Simulation summary

compound	space group	theory	excess enthalpy over a mechanical mixture of Cm Cd3Hg4STe6 and Cm Zn3Hg4STe6 [meV atom⁻¹]
Cd2Hg4STe6Zn	Cm	DFT-r2SCAN	-1.664